According to PBEsol + Landauer transport, molybdenum on the Ni sublattice at the Σ3 (112)[1-10] symmetric tilt grain boundary in NiAl with the CsCl structure (2.49 solute atoms/nm²) (remark: the same calculation in r2SCAN missed its lab check on pure metals' clean boundaries; may not be converged) has a specific resistance added to the clean boundary's of 0.432 fΩ m², a specific resistance of 0.713 fΩ m², a mean electron reflection probability of 42.8 % and a Landauer conductance per area of 0.6001 ×10¹⁵ S/m². At the LAK + Landauer transport level, Ru at the Σ9 (221)[1-10] symmetric tilt grain boundary in fcc Cu (substituting for Cu, 5.21 solute atoms per nm²) (remark: the same calculation in r2SCAN missed its lab check on pure metals' clean boundaries; the solute hardly binds there; the solute's site lies off the boundary plane; may not be converged) shows a specific resistance added to the clean boundary's of 0.37 fΩ m², a specific resistance of 0.625 fΩ m², a mean electron reflection probability of 41.6 % and a Landauer conductance per area of 0.6658 ×10¹⁵ S/m². According to LAK + Landauer transport, Al impurity at the hcp Ru (10-13)[1-210] symmetric tilt GB (substitutional at Ru site, 4.5 solute atoms/nm²) (remark: the same calculation in r2SCAN missed its lab check on pure metals' clean boundaries; may not be converged) has a specific resistance added to the clean boundary's of 0.337 fΩ m², a specific resistance of 0.655 fΩ m², a mean electron reflection probability of 53.7 % and a Landauer conductance per area of 0.8190 ×10¹⁵ S/m². According to PBEsol + Landauer transport, the tungsten impurity in the Σ = 5 (001) twist grain boundary of bcc molybdenum (substitutional at Mo site, 2.01 solute atoms/nm²) (remark: the same calculation in r2SCAN missed its lab check on pure metals' clean boundaries; the solute hardly binds there; the solute's site lies off the boundary plane; may not be converged) has a specific resistance added to the clean boundary's of 0.020 fΩ m², a specific resistance of 1.09 fΩ m², a mean electron reflection probability of 58.0 % and a Landauer conductance per area of 0.5342 ×10¹⁵ S/m².